IrAl2 (P4/mmm); PET-OMat-S (machine-learned potential); ΔHf -0.67 eV/atom
V8NiAg2Cu (P4/mmm); DFT (PBE); cell volume per atom 13.8 Å3/atom